In vacancy decorated with 2 H atoms near the amorphous HfO₂/amorphous In₂O₃ interface (a-In₂O₃ side of interface 1, d = 3.0 Å) was studied in TASK (remark: one site in one model; shallow levels aren't counted; includes a wider rearrangement of the stack), where its q(EF = E_VBM), a-In₂O₃ equals 3 e and its equilibrium defect charge in the n-type limit, EF = EC of amorphous In₂O₃ equals -1 e.